DFT results

When the Σ73 (981)[-111] symmetric tilt grain boundary in fcc Ir is calculated with DFT (r2SCAN) (remark: a lower structure may exist), the smallest distance between two Ir atoms is 2.37 Å.